Calculated properties

Al2Ca5Si3O14 (10-1) in C2/c, top layer Si, then CaO, from the bulk band edges by r2SCAN meta-GGA → E_vac − E_VBM 5.73 eV
CoPt3O6 in Cmmm, (021) surface, ending in 2 O over O by r²SCAN+U → surface formation energy 1.37 J m-2
ZrSiO4 (zirconium orthosilicate) in I41/amd, V_{O} by r2SCAN meta-GGA → metastable (2+/1+) double donor level above the valence band 2.68 eV, metastable (1+/0) donor level above the valence band 2.23 eV
In2ZnSe2S2 in P1, Li_{Zn} by r²SCAN+rVV10 with HSE06 band edges (remark: further charges may be stable) → emission FWHM at 300 K for electron capture in charge state 0 0.36 eV
Cu2PO4F (10-1) in C2/c, top layer O, then CuO, from the bulk band edges by r2SCAN meta-GGA → CBM depth below vacuum 5.91 eV
Ti7P4 (100) in C2/m, top layer Ti, then Ti and TiP by r2SCAN meta-GGA → surface relaxation Δz of the outer Ti atoms (relative to the slab center, outward positive) -0.06 Å
ZrPd2Pt5 in I4/mmm, (101) surface, ending in half a plane of Pt over Pt and Pd by r2SCAN meta-GGA → E_vac − EF 5.12 eV
ordered Ga0.25Al0.75Sb in P-43m, Sb_{i} by r²SCAN+rVV10 with HSE06 band edges → (1+/0) donor level above the valence band 0.70 eV, (1+/0) donor level below the conduction band 0.42 eV, (0/1-) acceptor level above the valence band 0.73 eV, (0/1-) acceptor level below the conduction band 0.40 eV
CuSrAs in P63/mmc, O_{As} by r²SCAN with HSE06 band edges → number of unpaired electrons in the +1 charge state 0.00, number of unpaired electrons in the 0 charge state 1, number of unpaired electrons in the -1 charge state 0.00
Sr3Li2 (100) in P42/mnm, top layer Sr, then Sr and 2 Li by r2SCAN meta-GGA → surface relaxation Δz of the outer Sr atoms (relative to the slab center, outward positive) -0.08 Å
ordered In0.5Al0.5N in Pmc21, V_{In} by r²SCAN with HSE06 band edges → FWHM at 300 K of the luminescence from hole capture by a centre of charge -1 0.37 eV
RbZr2(PO4)3 in R-3c, interstitial Rb by r²SCAN with HSE06 band edges (remark: further charges may be stable) → (1+/0) donor level above the valence band 5.04 eV, (1+/0) donor level below the conduction band 1.29 eV